* In$_{4}$Cu$_{3}$Sr$_{8}$N$_{5}$ (Immm, orthorhombic), (010) surface, Sr$_{4}$InN$_{2}$-terminated, with Cu$_{3}$In$_{2}$N beneath: DFT (r2SCAN) direction-averaged surface stress (tensile positive) 1.1 N/m
* Bi$_{2}$GaY$_{6}$ (P-62m, hexagonal), (10-10) surface, Y-terminated, with Bi beneath: r²SCAN+rVV10 direction-averaged surface stress (tensile positive) 0.5 N/m